Computed values

1. ordered Hg0.8Mg0.2S0.8Te0.2 (space group Imm2, #44): DFT (r2SCAN) volume 27.0 Å³/atom
2. La2InGa3Al4 (space group Amm2): DFT (PBEsol) volume 20.8 Å³/atom
3. Y4Ti4Si3Ge (space group I4mm): DFT (r2SCAN) volume 20.7 Å³/atom
4. Br4 I2 Mg1 Sc1 Tl1 (space group C2, #5): PET-OMAD-S+D3(BJ) (machine-learned potential) volume 31.9 Å³/atom